Simulation summary

crystal; space group; case; functional; strain normal to the (0001) plane [%]
Ge5Si3; R3m; under biaxial strain of +3% in the (0001) plane; LDA; -1.155